compound & space group & case & method & remark & result \\
\hline
LaCoGe & P4/nmm & - & PBEsol+DMFT & - & long-time d-shell moment in the paramagnet (maximum over sites) 0.417 μB; instantaneous d-shell moment (maximum over sites) 1.466 μB \\
NiAs-type SnCu & P63/mmc & Ti substituting for Sn, 1 in 16 & PBEsol+DMFT & - & long-time d-shell moment in the paramagnet (maximum over sites) 0.688 μB; instantaneous d-shell moment (maximum over sites) 1.748 μB \\
Ru3Co3Ni2Al4 & P2/m & (100) surface, 12.1 Å film & PBEsol+DMFT & - & long-time d-shell moment in the paramagnet (maximum over sites) 0.688 μB; instantaneous d-shell moment (maximum over sites) 1.512 μB; quasi-particle mass in units of the bare band mass 1.713 \\
α-GeTe & R3m & Cr substituting for Ge, 12.5% Cr & PBEsol+DMFT & - & long-time d-shell moment in the paramagnet (maximum over sites) 4.322 μB; instantaneous d-shell moment (maximum over sites) 4.407 μB \\
MnPt$_2$Zr & P4/mmm & - & PBEsol+DMFT & - & long-time d-shell moment in the paramagnet (maximum over sites) 3.173 μB; instantaneous d-shell moment (maximum over sites) 3.416 μB \\
D022 vanadium trialuminide & I4/mmm & - & PBEsol+DMFT & - & long-time d-shell moment in the paramagnet (maximum over sites) 0.165 μB; instantaneous d-shell moment (maximum over sites) 1.843 μB \\
hP12-tungsten diboride & - & vanadium-for-tungsten substitution, 1-in-16 replacement & PBEsol+DMFT & - & long-time d-shell moment in the paramagnet (maximum over sites) 0.140 μB; instantaneous d-shell moment (maximum over sites) 1.784 μB \\
MnNiSn & F$\bar{4}$3m & - & PBEsol+DMFT & - & long-time d-shell moment in the paramagnet (maximum over sites) 3.468 μB; instantaneous d-shell moment (maximum over sites) 3.641 μB \\
AgNi$_4$S$_8$ & F$\bar{4}$3m & (001)-oriented surface, film 4.8 angstroms in thickness & PBEsol+DMFT & - & long-time d-shell moment in the paramagnet (maximum over sites) 0.098 μB; instantaneous d-shell moment (maximum over sites) 1.112 μB; quasi-particle mass in units of the bare band mass 1.197 \\
K$_2$MnSe$_2$ & Ibam & $\mathrm{Zn_{Mn}}$, 1-in-6 replacement & PBEsol+DMFT & not the ground state & long-time d-shell moment in the paramagnet (maximum over sites) 4.769 μB; instantaneous d-shell moment (maximum over sites) 4.793 μB \\
Al$_5$Co$_4$Mn & P4/mmm & (110)-oriented surface, film 4.0 angstroms in thickness & PBEsol+DMFT & - & long-time d-shell moment in the paramagnet (maximum over sites) 3.124 μB; instantaneous d-shell moment (maximum over sites) 3.359 μB \\
CrMn$_2$Ni & P4/mmm & (110)-oriented surface, film 4.1 angstroms in thickness & PBEsol+DMFT & - & long-time d-shell moment in the paramagnet (maximum over sites) 3.291 μB; instantaneous d-shell moment (maximum over sites) 3.510 μB \\
BrCo$_2$Na$_5$S$_4$ & Imm2 & $\mathrm{Te_{S}}$, 1-in-12 replacement & PBEsol+DMFT & - & long-time d-shell moment in the paramagnet (maximum over sites) 2.820 μB; instantaneous d-shell moment (maximum over sites) 2.858 μB \\
IrO$_4$Ru & I4$_1$md & - & PBEsol+DMFT & - & long-time d-shell moment in the paramagnet (maximum over sites) 0.351 μB; instantaneous d-shell moment (maximum over sites) 1.497 μB; quasi-particle mass in units of the bare band mass 1.260 \\
Cr$_2$FeGaN & P4/mmm & neutral $\mathrm{V_{Fe}}$, 30-atom simulation cell & PBEsol+DMFT & - & long-time d-shell moment in the paramagnet (maximum over sites) 2.596 μB; instantaneous d-shell moment (maximum over sites) 3.107 μB \\
Ag$_4$AlCo$_2$Cu & P4mm & - & PBEsol+DMFT & - & long-time d-shell moment in the paramagnet (maximum over sites) 1.848 μB; instantaneous d-shell moment (maximum over sites) 1.947 μB \\
Co$_2$NiTi & P4/mmm & - & PBEsol+DMFT & - & long-time d-shell moment in the paramagnet (maximum over sites) 0.439 μB; instantaneous d-shell moment (maximum over sites) 1.615 μB \\
Fe$_2$NiSe$_4$ & C2/m & - & PBEsol+DMFT & - & long-time d-shell moment in the paramagnet (maximum over sites) 0.694 μB; instantaneous d-shell moment (maximum over sites) 1.852 μB; quasi-particle mass in units of the bare band mass 1.735 \\
AuC$_2$Mn$_4$Si & P$\bar{6}$m2 & - & PBEsol+DMFT & - & long-time d-shell moment in the paramagnet (maximum over sites) 2.351 μB; instantaneous d-shell moment (maximum over sites) 2.839 μB \\
Mo4SSe2Te5 & P3m1 & neutral Se vacancy (site 2 of 2), 36-atom cell & PBEsol+DMFT & - & long-time d-shell moment in the paramagnet (maximum over sites) 0.278 μB; instantaneous d-shell moment (maximum over sites) 1.842 μB \\
I$_3$MnRb & P$\bar{1}$ & $\mathrm{Br_{I}}$ (4-fold site), 1-in-18 replacement & PBEsol+DMFT & - & long-time d-shell moment in the paramagnet (maximum over sites) 4.851 μB; instantaneous d-shell moment (maximum over sites) 4.865 μB \\
Mn2CoGe & F-43m & Ru substituting for Co, 1 in 8 & PBEsol+DMFT & - & long-time d-shell moment in the paramagnet (maximum over sites) 3.339 μB; instantaneous d-shell moment (maximum over sites) 3.539 μB \\
SnTaTi & I4/mmm & (001)-oriented surface, film 7.3 angstroms in thickness & PBEsol+DMFT & - & long-time d-shell moment in the paramagnet (maximum over sites) 0.247 μB; instantaneous d-shell moment (maximum over sites) 1.660 μB; quasi-particle mass in units of the bare band mass 1.184 \\
Ta2WMoN4 & P2/m & neutral Ta vacancy (site 2 of 2), 32-atom cell & PBEsol+DMFT & - & long-time d-shell moment in the paramagnet (maximum over sites) 0.121 μB; instantaneous d-shell moment (maximum over sites) 1.657 μB \\
GeMn$_3$Ta$_2$ & R$\bar{3}$m & $\mathrm{Nb_{Ta}}$, 1-in-8 replacement & PBEsol+DMFT & - & long-time d-shell moment in the paramagnet (maximum over sites) 1.238 μB; instantaneous d-shell moment (maximum over sites) 2.314 μB \\
tantalum tetratelluride & Cccm & $\mathrm{Co_{Ta}}$, 1-in-8 replacement & PBEsol+DMFT & - & long-time d-shell moment in the paramagnet (maximum over sites) 2.412 μB; instantaneous d-shell moment (maximum over sites) 2.587 μB \\
Fe$_5$Pt$_3$ & Cmmm & - & PBEsol+DMFT & - & long-time d-shell moment in the paramagnet (maximum over sites) 2.538 μB; instantaneous d-shell moment (maximum over sites) 2.788 μB \\
O$_6$PbRuTe & P312 & - & PBEsol+DMFT & - & long-time d-shell moment in the paramagnet (maximum over sites) 1.610 μB; instantaneous d-shell moment (maximum over sites) 2.028 μB \\
Ni$_3$Sb & Pm$\bar{3}$m & (111)-oriented surface, film 6.4 angstroms in thickness & PBEsol+DMFT & - & long-time d-shell moment in the paramagnet (maximum over sites) 0.152 μB; instantaneous d-shell moment (maximum over sites) 0.993 μB; quasi-particle mass in units of the bare band mass 1.579 \\
vanadium(III) sulfide & R$\bar{3}$c & (11$\bar{2}$0)-oriented surface, film 5.6 angstroms in thickness & PBEsol+DMFT & - & long-time d-shell moment in the paramagnet (maximum over sites) 0.905 μB; instantaneous d-shell moment (maximum over sites) 2.016 μB; quasi-particle mass in units of the bare band mass 1.910 \\
N$_3$RhSr$_3$ & P6$_3$/m & - & PBEsol+DMFT & - & long-time d-shell moment in the paramagnet (maximum over sites) 0.050 μB; instantaneous d-shell moment (maximum over sites) 1.195 μB \\
CoIn$_4$Pd & P4/mmm & - & PBEsol+DMFT & - & long-time d-shell moment in the paramagnet (maximum over sites) 0.386 μB; instantaneous d-shell moment (maximum over sites) 1.423 μB; quasi-particle mass in units of the bare band mass 1.403 \\